r²SCAN predicts that tetragonal intermetallic CaLaGa$_2$ in P4/mmm has an interband ε2 (0.5 eV) of 25, an interband ε2 (0.75 eV) of 27, an interband ε2 (1 eV) of 26, an interband ε2 (1.25 eV) of 31, an interband ε2 (1.5 eV) of 29 and an interband ε2 (2 eV) of 27. r²SCAN predicts that tetragonal intermetallic LiIrSn$_4$ in I4/mcm has a bulk modulus of 80 GPa. r²SCAN predicts that trigonal niobium gallium carbide Nb$_{10}$Ga$_6$C in P$\bar{3}$1m has a shear modulus of 104 GPa, a Young's modulus of 262 GPa, a Poisson ratio of 0.26, a density of 8.25 g/cm³, a hydrostatic bulk modulus of 180 GPa and a universal anisotropy index of 0.16. r²SCAN predicts that orthorhombic intermetallic Y$_3$Ru$_2$Sn$_7$ in Cmmm has a plasma frequency of 3.25 eV, a rms Fermi velocity of 4.12 ×10⁵ m/s, a resistivity times mean free path of 21.5 ×10⁻¹⁶ Ω m², a lowest plasma frequency of 2.31 eV, a highest plasma frequency of 3.92 eV and a resistivity times mean free path along best axis of 15.4 ×10⁻¹⁶ Ω m². r²SCAN gives AuHfF6 in I4/mmm an electron mass (in the ab plane) of 1.6 m_e and an electron mass (along c) of 0.80 m_e. r²SCAN predicts that monoclinic intermetallic Y$_2$Ir$_2$In$_3$ in C2/m has a nearest neighbours (Ir–In) of 2.72 Å and a nearest neighbours (Y–Ir) of 2.98 Å. r²SCAN predicts that tetragonal intermetallic Y$_4$Ni$_3$Ga$_{16}$ in P4/mmm has a field gradient Vzz (Y) of 2.66 ×10²¹ V/m² and a field gradient's asymmetry (Y) of 0.81. r²SCAN predicts that hexagonal strontium iridium silicide SrIr$_3$Si$_2$ in P6/mmm has an interband ε2 (0.5 eV) of 41, an interband ε2 (0.75 eV) of 22, an interband ε2 (1 eV) of 26, an interband ε2 (1.25 eV) of 20, an interband ε2 (1.5 eV) of 13 and an interband ε2 (2 eV) of 9.6. r²SCAN gives orthorhombic lanthanum gold silicide LaAuSi$_2$ in Cmcm an interband ε2 (3 eV) of 14 and an interband ε2 (5 eV) of 7.2. r²SCAN predicts that orthorhombic intermetallic Sr$_3$Ga$_3$Al$_2$ in Cmcm has a resistivity times mean free path along worst axis of 79.2 ×10⁻¹⁶ Ω m². r²SCAN gives monoclinic intermetallic SrAu$_2$In$_3$ in C2/m a volume of 24.7 Å³ per atom. r²SCAN predicts that cubic intermetallic Zr$_6$Pt$_7$Ga$_{16}$ in Fm$\bar{3}$m has a permittivity at 633 nm (ε1) of 6.8 and a permittivity at 633 nm (ε2) of 25. r²SCAN shifted to the HSE06 gap gives hexagonal Ba$_3$TaN$_3$Cl$_2$ in P6$_3$cm an onset of direct absorption at 1 per μm of 3.34 eV, a theoretical onset above band gap of 0.38 eV, an onset of direct absorption at 10 per μm of 3.84 eV, a direct absorption at 589 nm of 0.00 per μm and an efficiency of an ideal solar cell 0.5 μm thick by direct absorption of 2.1 %. r²SCAN gives monoclinic calcium lutetium fluoride CaLuF$_5$ in C2/c an energy of formation of -4.30 eV per atom. r²SCAN gives orthorhombic iron beryllium silicide FeBeSi in Fdd2 a volume of 9.6 Å³ per atom. r²SCAN+rVV10 gives monoclinic strontium cadmium indium bromide SrCdInBr$_5$ in C2/c a band centre from the valence band top (filled shells, Br 4p) of -1.91 eV. r²SCAN predicts that tetragonal intermetallic WNi$_4$Pt$_5$ in P4/mmm has a shear modulus of 108 GPa, a Young's modulus of 282 GPa, a Poisson ratio of 0.31, a density of 17.1 g/cm³, a hydrostatic bulk modulus of 242 GPa and a universal anisotropy index of 0.44. r²SCAN gives tetragonal lithium germanide LiGe in I4$_1$/amd an interband ε2 (3 eV) of 21 and an interband ε2 (5 eV) of 6.1. r²SCAN predicts that orthorhombic intermetallic YAgGa in Imm2 has an interband ε2 (3 eV) of 9.8 and an interband ε2 (5 eV) of 7.6. r²SCAN gives monoclinic sodium lithium thallium fluoride NaLiTlF$_5$ in C2/c a quadrupole coupling size (Li) of 0.047 MHz, a highest NQR line (Li) of 0.026 MHz, a field gradient Vzz (Tl) of 14.0 ×10²¹ V/m² and a field gradient's asymmetry (Tl) of 0.90. r²SCAN+U predicts that trigonal iron scandium fluoride Fe$_2$ScF$_9$ in P$\bar{3}$m1 has a nearest neighbours (Fe–F) of 1.93 Å and a nearest neighbours (Sc–F) of 2.01 Å. r²SCAN+U predicts that cubic barium manganese plutonium oxide Ba$_2$MnPuO$_6$ in Fm$\bar{3}$m has a mean Bader basin volume (Ba) of 21.9 Å³, a mean Bader basin volume (Mn) of 6.9 Å³, a mean Bader basin volume (Pu) of 15.0 Å³ and a mean Bader basin volume (O) of 12.7 Å³. r²SCAN gives tetragonal intermetallic Ba$_3$LaCd$_4$ in P4/mmm an electrons per atom (filled shells, Ba 5p) of 6.0, a band centre from the Fermi level (filled shells, Ba 5p) of -14.24 eV, an electrons per atom (filled shells, La 5d) of 2.8, a band centre from the Fermi level (filled shells, La 5d) of -1.32 eV, an electrons per atom (filled shells, La 4f) of 0.1 and a band centre from the Fermi level (filled shells, La 4f) of -0.73 eV. r²SCAN+rVV10 gives orthorhombic lanthanum tin arsenide La$_2$SnAs in Cmcm a field gradient Vzz (Sn) of -19.6 ×10²¹ V/m², a field gradient's asymmetry (Sn) of 0.01, a field gradient Vzz (As) of -5.02 ×10²¹ V/m², a field gradient's asymmetry (As) of 0.06, a quadrupole coupling size (As) of 37.7 MHz and a highest NQR line (As) of 18.9 MHz. r²SCAN predicts that tetragonal intermetallic CrIrPt$_2$ in P4/mmm has a plasma frequency of 6.30 eV, a rms Fermi velocity of 4.55 ×10⁵ m/s, a resistivity times mean free path of 6.25 ×10⁻¹⁶ Ω m², a lowest plasma frequency of 6.10 eV, a highest plasma frequency of 6.68 eV and a resistivity times mean free path along best axis of 5.61 ×10⁻¹⁶ Ω m². r²SCAN+U shifted to the HSE06 gap gives tetragonal NiIrSbO$_6$ in P4$_2$nm a theoretical onset above band gap of 0.09 eV, an onset of direct absorption at 10 per μm of 2.00 eV, a direct absorption at 589 nm of 20 per μm and an efficiency of an ideal solar cell 0.5 μm thick by direct absorption of 25.9 %. r²SCAN predicts that tetragonal lanthanum platinum phosphide LaPt$_3$P in P4mm has an electrons per atom (filled shells, P 3p) of 3.5 and a band centre from the Fermi level (filled shells, P 3p) of -5.59 eV. r²SCAN gives orthorhombic intermetallic NbV$_6$Mo in Amm2 (remark: metallic, and in good metals electrons carry most of the heat) an electronic thermal conductivity by Wiedemann Franz at 300 K of 17 W/(m K), a bulk over shear modulus of 3.19, a longitudinal sound speed of 5.57 km/s, a transverse sound speed of 2.62 km/s, a mean sound speed of 2.95 km/s, a Debye temperature of 361 K and a minimum lattice thermal conductivity of 1.0 W/(m K). r²SCAN predicts that monoclinic Zr$_8$C$_3$O$_2$ in C2/m has a resistivity times mean free path along worst axis of 39.2 ×10⁻¹⁶ Ω m². r²SCAN+rVV10 predicts that Ba3AgN in P6_3/mmc, hexagonal (remark: elastically unstable) has an elastic constant (C11) of 27.6 GPa, an elastic constant (C12) of 16.8 GPa, an elastic constant (C13) of 4.7 GPa, an elastic constant (C33) of 50.6 GPa and an elastic constant (C44) of -13.9 GPa. r²SCAN gives orthorhombic strontium gold germanide Sr$_4$Au$_3$Ge in Pmm2 a field gradient Vzz (Ge) of -2.45 ×10²¹ V/m², a field gradient's asymmetry (Ge) of 0.09, a quadrupole coupling size (Ge) of 11.6 MHz and a highest NQR line (Ge) of 1.93 MHz. r²SCAN predicts that Sr2Ni4AlGe3 in P-4m2 has a unscreened plasma energy of free electrons of 4.35 eV, a least unscreened plasma energy over polarisations of 3.29 eV, a lowest plasmon of 14.55 eV, a plasmonic quality −ε1/ε2 at 633 nm of 0.55, a sunlight absorbed by an opaque piece of 37 % and a daylight through a 10 nm film of 39 %.